Computed values

According to HSE, YbCaO2 (R-3m) has a calculated band gap of 1.10 eV.
At the HSE level, Ta2ZnS4 (Pnnm) shows a calculated band gap of 0.55 eV.
At the HSE level, M-type TaLuO4 (C2/c) shows a calculated band gap of 5.74 eV.
According to HSE, NbTeI3 (P2/c) has a calculated band gap of 1.22 eV.
At the HSE level, PbLu2O4 (Cmcm) shows a calculated band gap of 3.56 eV.
According to HSE, Tl2Cd2Pt3S6 (R-3m) has a calculated band gap of 1.16 eV.
At the HSE level, GeO2 (I4_1/amd) shows a calculated band gap of 4.57 eV. When GeO2 (rutile, P42/mnm) is measured, the band gap is 4.68 eV.
At the HSE level, Be2BPN4 (I-4) shows a calculated band gap of 5.10 eV.